Computed values

- (H₃O)CoCl₃ [P6₃]: r2SCAN energy of formation -0.9 eV/atom
- Li13Cr5O18 [Cm]: r2SCAN+U+rVV10 energy of formation -2.1 eV/atom
- HfMnFeAl [F-43m]: r2SCAN energy of formation -0.2 eV/atom
- BiPtTe [P3m1]: r2SCAN energy of formation -0.4 eV/atom
- Sr₃MgHfO₆ [R-3c]: r2SCAN energy of formation -3.2 eV/atom
- Ca₇Fe₂O₁₀ [R-3m]: r2SCAN+U+rVV10 energy of formation -2.9 eV/atom
- Rb₂KTaSe₄ [I-42m]: r2SCAN energy of formation -1.3 eV/atom
- Y₂ThGeSe₃ [Cc]: r2SCAN+rVV10 energy of formation -1.8 eV/atom